CuMnSrTe3 (No. 11) / r²SCAN+rVV10 / magnetic moment per atom: 0.7 μB/atom
CoNiSi2V2 (No. 115) / PBEsol / lattice parameter a: 3.808 angstrom / unit-cell edge length c: 5.388 angstrom
tetragonal Cl3CsSr(100) surface, 11.6 Å thick film / HSE12s / VBM depth below vacuum: 7.8 eV
BMn (No. 63), Ni-for-Mn substitution (Ni_Mn), substitution level 1/12 / r2SCAN / substitution energy E_sub: 0.7 eV
TaSn2 (P6422), (0001) surface, 9.8 Å film / r²SCAN+SOC / surface energy γ: 1.3 J m⁻²
La2PtSe(10-10) surface (No. 166), 12.0 Å thick film / r2SCAN / mean nearest-neighbour (NN) spacing: 2.902 angstrom / film thickness t from the outermost nuclear positions: 10.78 angstrom / closest atom–atom distance: 2.764 angstrom
As2BaFeMn(100) surface (No. 119), 5.9 Å thick film / HSE03 (remark: doubtful: it includes the strain energy of another functional's geometry) / surface energy γ: 1.0 J m⁻²
AuBi(001) surface (No. 70), 11.6 Å thick film / HISS (remark: doubtful: it includes the strain energy of another functional's geometry) / surface energy γ: 0.3 J m⁻²
Ba4Ca2SnGeTe8 (C2/m) / r2SCAN / effective mass of electrons: 0.42 m_0
Al4Fe3Mn4Ti4V (No. 215) / r2SCAN (remark: doubtful) / reflectance at 589 nm: 50.48 % / index of refraction n for 589 nm light: 2.794 / index of refraction n for 193 nm light: 1.361
Bi2SSeTe (No. 11) / rev-vdW-DF2 (remark: doubtful: the gap is so narrow that the bands may be inverted) / effective mass of electrons: 0.13 m_0
Ni4PdV (No. 216) / LDA / density of electronic states g(E) within roughly 0.4 eV on either side of the Fermi level: 1.014 states/eV per atom
Cs2H4Pd(100) surface (No. 136), 9.2 Å thick film / WC / VBM depth below vacuum: 4.0 eV
hexagonal InO3Y (No. 185) / PBEsol / formation energy from the elements: -2.6 eV atom⁻¹
VTiTaC3 (P3m1), neutral C vacancy (next to 3 Ta and 3 Ti), 24-atom cell, from the pure elements / TM (remark: doubtful: it includes the strain energy of another functional's geometry) / ΔE_f: 1.1 eV
Mg3HfPd4 (I4/mmm), neutral Hf vacancy, 32-atom cell, from the pure elements / r2SCAN / ΔE_f: 2.4 eV